DFT results

Pd4Se (P-421c), (201) surface | r2SCAN | electron work function 4.85 eV
(001)-oriented TaVW surface (P4/nmm) | r2SCAN | electron work function 3.66 eV
(101̄3)-oriented SrAuAs surface (P6₃/mmc) | r2SCAN | electron work function 2.80 eV
TiTaGe (P4/nmm), (001) surface | r2SCAN | electron work function 3.40 eV
Ba2PtSb2 (C2/m), (001) surface | PBEsol | electron work function 2.98 eV
(011̄2)-oriented delta-Ni₂Al₃ surface, treated as non-magnetic | r2SCAN | electron work function 4.76 eV
Ta3Mo (Immm), (114) surface | r2SCAN | electron work function 4.10 eV
(021)-oriented TiNb₂C surface (Cmmm) | r²SCAN+rVV10 | electron work function 4.49 eV
Nb3VSe6 (P6322), (0001) surface | r²SCAN+rVV10 | electron work function 3.84 eV
(110)-oriented lithium monosilicide surface (I4₁/a) | r2SCAN | electron work function 3.66 eV
(011̄2)-oriented Pd₁₂Cu₆Ga surface (R3̄) | r2SCAN | electron work function 4.79 eV
(102)-oriented AgCu₂SbSe₄ surface (I4̄2m) | r²SCAN+rVV10 | electron work function 5.45 eV
Ta3GeN (Cmcm), (130) surface | r2SCAN | electron work function 3.97 eV
(110)-oriented Th₂NiRu surface (Fm3̄m), treated as non-magnetic | r2SCAN | electron work function 2.92 eV
YCu (Pm-3m), (221) surface | r²SCAN+rVV10 | electron work function 3.08 eV
(210)-oriented Zr₂Be₂Pb surface (P4/mbm) | r2SCAN | electron work function 4.41 eV
(210)-oriented YPdZn surface (Pnma) | r²SCAN+rVV10 | electron work function 3.75 eV
ThOs2SiC (Cmcm), (112) surface | r2SCAN | electron work function 3.95 eV
ZrSb (P63/mmc), (10-12) surface | r2SCAN | electron work function 3.52 eV
(102)-oriented ScCuGa₅ surface (P4/mmm) | r2SCAN | electron work function 4.16 eV
(211)-oriented Ba₃Sn₂ surface (P4/mbm) | r²SCAN+rVV10 | electron work function 2.69 eV
(213)-oriented PbTe₂ surface (I4/mcm) | PBEsol | electron work function 4.71 eV
(101̄4)-oriented CrNi₃Sb₄ surface (P3̄m1) | r2SCAN | electron work function 4.64 eV
(131)-oriented Y₂Pd₄Zn₃ surface (Cmce) | r2SCAN | electron work function 4.06 eV